{"compound": "Sr2Zr3O8", "space_group": "C2/m, no. 12", "system": "pressure: 12 GPa", "method": "DFT (LDA)", "m_h* (harmonic average over directions) [m_0]": 1.855}
{"compound": "Ag2HgBr2I2", "space_group": "P1, no. 1", "method": "optB88-vdW", "m_h* (harmonic average over directions) [m_0]": 0.538}
{"compound": "CsLaSn2O6", "space_group": "P4/mmm, no. 123", "method": "r²SCAN+rVV10", "remark": "doubtful", "m_h* (harmonic average over directions) [m_0]": 2.180}
{"compound": "ScZn3AlO6", "space_group": "R3m, no. 160", "system": "pressure: 3 GPa", "method": "SCAN", "m_h* (harmonic average over directions) [m_0]": 1.183}
{"compound": "ScGeBiTe4", "system": "sheet, +3% biaxial strain in its plane", "method": "vdW-DF2", "m_h* (harmonic average over directions) [m_0]": 0.621, "strain energy per atom [meV/atom]": 11.85, "mean in-plane 2D stress (positive = tensile) [N/m]": 2.501}
{"compound": "NaFeAlH6", "space_group": "P312, no. 149", "system": "-1.5% (0001) biaxial strain", "method": "DFT-r2SCAN", "remark": "doubtful", "m_h* (harmonic average over directions) [m_0]": 6.287}
{"compound": "SnSeO5", "space_group": "C2/c, no. 15", "system": "pressure: 6 GPa", "method": "DFT-r2SCAN", "m_h* (harmonic average over directions) [m_0]": 2.742, "median of the energy distribution of optical transitions [eV]": 9.716}
{"compound": "SeS", "space_group": "P1, no. 1", "system": "+2% (001) biaxial strain", "method": "HSE06+D3", "remark": "doubtful", "m_h* (harmonic average over directions) [m_0]": 0.867}